Calculations on InAl3Bi4 in P3m1 (on the lattice of InAl3Sb4) with HSE06 hybrid DFT yield a calculated lowest direct bandgap of 0.238 eV.